First-principles data

## BaLa3(110) (P4/mmm), t_film = 7.9 Å
r2SCAN+SOC results
surface energy: 0.54 J/m2

## PdBiAs (P213), (001) surface, 12.7 Å film
DFT-r2SCAN results
work function: 4.47 eV